Computed values

a-Al₂O₃ with a surface OH coverage of 7.2 per nm², reaction [C4H9O3P]H* + Mo(NtBu)2(NMe2)2 → [C4H9O3P]Mo(NtBu)2(NMe2)* + HNMe2 (Mo(NtBu)2(NMe2)2 = bis(tert-butylimido)bis(dimethylamido)molybdenum) at a full inhibitor layer of butylphosphonic acid (bound by BuPO3H2 + OH* → PC4H10O3* + H2O; 5.4 per nm²), 1.11 nm² cell | ωB97M-V//r2SCAN+rVV10 (remark: not checked against measurements; one patch of a glass that a learned potential made; the reference layer relaxed to a lower form; the slab has a lower form) | apparent barrier (transition state vs. separated reactants) 0.24 eV
CF adsorbed on a bare NiSi(010) slab, Pnma convention with the shortest lattice constant along b, coverage 0.89 per nm², intact | r2SCAN+rVV10 (remark: the thin slab distorts; the surface is metastable, as it has a lower form; a bond of the surface opens) | Bader net charge on the adsorbed molecule or its fragments -1.61 e | Φ(with adsorbate) − Φ(without adsorbate) 0.33 eV | magnitude of the net Hirshfeld spin moment on the adsorbate 0.00 Bohr magnetons